Computed values

According to RPBE, Cl substituting for Co at the coincidence interface of B20 CoSi(001) with TiN(001) (one solute atom per 0.77 nm², matched at 4:9 surface cells, rotated by 0°, TiN strained by -2.4% and -2.4%) (remark: not checked against measurements; an idealized interface, with no sites tried inside the TiN; the interface was relaxed in a higher electronic state; the solute relaxes over 1 Å off that site) has a solute segregation energy to the energetically preferred site from a substitutional site in bulk CoSi (negative if bound) of -3.94 eV.